At the optB86b-vdW on r²SCAN geometries level, Mo diffusion by exchange with a vacancy in gold (Fm-3m, cubic) (substitutional on the Au site, paired with V_Au) shows a magnetic moment of Mo in the lowest-energy state of 1.35 μ_B.